Calculations on HfNaS2 (space group No. 166) with GGA-PBEsol yield a min. optical phonon freq. at Γ (imag. as negative) of 138.1 cm^-1.
Calculations on InAlGa2P4 (space group Amm2) with GFN1-xTB (tight binding) yield a min. optical phonon freq. at Γ (imag. as negative) of 55.83 cm^-1.
With SevenNet-0 (machine-learned potential), we obtain for ScCu4Al (space group F-43m) a min. optical phonon freq. at Γ (imag. as negative) of 68.28 cm^-1.
With HSE, we obtain for Ga4SrO7 (space group No. 15) (+1.6% uniaxial strain along [001]) a min. optical phonon freq. at Γ (imag. as negative) of 77.36 cm^-1.